Within PBEsol, neutral V_{Sc} (6-fold site) in Sc6InS4 (scandium indium sulfide) [P2_1/m, No. 11] (44-atom cell, chemical potentials of the pure elements) is found to have a defect formation energy of 1.77 eV.

Neutral V_{Po} (1-fold site) in PoS (polonium(II) sulfide) [P1, No. 1] (simulation box of 24 atoms) was studied in HSE06, where its computed widest gap in the density of states around E_F equals 0.538 eV and its computed HOMO-LUMO energy gap ΔE_HL equals 0.000 eV.